Simulation summary

r²SCAN on r²SCAN+rVV10 geometries run on unsupported w-AlN(10-10) film (P6_3mc, 6 cation layers), 3×2 lateral cell (92 Å²), no adsorbates, 1 substitutional Lu at Al sites, dopants in the subsurface cation layer (remark: not checked against measurements) finished: solution energy (taking up rock-salt LuN and giving off wurtzite AlN) = 1.418 eV per Lu, vacuum-level offset of the doped film minus that of the undoped film (dopant-side face relative to the opposite face) = -0.20 eV